First-principles data

| Compound | Symmetry | Functional | Remark | top zone-centre optical mode [1/cm] |
|---|---|---|---|---|
| MgB12C2 | Imma | DFT-r2SCAN | without LO-TO splitting | 1241 |
| Rb2ZrF6 | P-3m1 | DFT-r2SCAN | without LO-TO splitting | 577 |
| ZrVO4F | C2/m | DFT-r2SCAN | without LO-TO splitting | 968 |
| Na3In(PO4)2 | C2/m | DFT-r2SCAN | without LO-TO splitting | 1170 |
| G-La2Si2O7 | P21/c | DFT-r2SCAN | without LO-TO splitting | 1090 |
| NdCrO4 | I41/amd | r2SCAN+U | has imaginary modes; without LO-TO splitting | 883 |
| Na2Cu2Si4O11 | P-1 | DFT-r2SCAN | without LO-TO splitting | 1181 |
| Y3NbO7 | C2221 | DFT-r2SCAN | without LO-TO splitting | 861 |
| In2SiTe | I-42d | r2SCAN+rVV10 | without LO-TO splitting | 361 |
| BaSr2S3 | P-3m1 | r2SCAN+rVV10 | without LO-TO splitting | 262 |
| Ag2CrF8 | P-1 | r2SCAN+U | has imaginary modes; without LO-TO splitting | 623 |
| SrZrSi2O7 | P21/c | DFT-r2SCAN | without LO-TO splitting | 1106 |